First-principles data

monoclinic ZnSrC (C2/m, no. 12) | r2SCAN meta-GGA | resistivity times mean free path along worst axis 181 ×10⁻¹⁶ Ω m²
tetragonal AlTiGe (P4/nmm, no. 129) | r2SCAN meta-GGA | resistivity times mean free path along worst axis 40.3 ×10⁻¹⁶ Ω m²